DFT results

## amorphous Al2O3 with 7.2 OH per nm², C atom (in C6H19AlN3; bonded to 3 H and N; C-N 1.45 Å; one of 4 alike) of reacted Al(NMe2)3 (turned into C6H19AlN3 (with H from the slab, on Al and O)), coverage 0.90 per nm²
PBEsol ΔSCF on r2SCAN+rVV10 geometries results
remark: its lab check passed, but had no case like this; one small patch, and a learned potential made the glass; the surface is metastable, as it has a lower form; other products may be lower
BE(C 1s) relative to E_vac of the surface prior to adsorption (single-line experimental calibration): 291.11 eV